According to DFT-r2SCAN, an O vacancy with 2 N in place of 2 O beside it near the interface of amorphous Al2O3 on β-Ga2O3(-201) (z = 1.1 Å into amorphous Al2O3, with z = 0 at interface 1) (remark: one site in one model; one charge is only metastable; the defect moves or rebonds away from this site; includes a wider rearrangement of the stack; the same calculation in HSE06 missed its lab check) has a transition level above valence band of β-Ga2O3 (0/-1) of 4.89 eV and a transition level above valence band of β-Ga2O3 (0/-2) of 4.38 eV.